First-principles data

When In-site Si next to In-site Mg in InP (charge 0, atom: Mg with 4 P at 2.49 to 2.58 Å, part of the defect) is calculated with r2SCAN ΔSCF (remark: such values missed their lab check, which had only other elements; one k-point can split like atoms by about 0.3 eV; the frozen core may make Mg's shifts 10 to 20% too large), the Mg 2p core-level shift with respect to Mg_In in the -1 charge state is 0.39 eV, the initial-state Mg 2p binding-energy shift with respect to the Mg_In defect with charge -1 is 0.39 eV and the final-state contribution to the Mg 2p core-level shift relative to Mg on the In site in charge state -1 is 0.00 eV.
When Mg on Al's site next to Y on Al's site in α-Al2O3 in R-3c (charge -1, atom: Mg with 6 O at 1.92 to 2.11 Å, part of the defect) is calculated with HSE06 ΔSCF on r2SCAN geometries (remark: such values missed their lab check, which had only other elements; the frozen core may make Mg's shifts 10 to 20% too large), the Mg 2p core-level shift with respect to Mg_Al in the -1 charge state is 0.03 eV.
We ran PBEsol ΔSCF on r2SCAN geometries on the H interstitial next to Al-site Mg in rhombohedral LaAlO$_{3}$ in R$\bar{3}$c (charge 0, atom: Mg with 1 H at 1.88 Å and 6 O at 1.91 to 2.10 Å, part of the defect) (remark: such values missed their lab check, which had only other elements; the frozen core may make Mg's shifts 10 to 20% too large) and found that its Mg 2p core-level shift with respect to Mg_Al in the -1 charge state is 0.42 eV.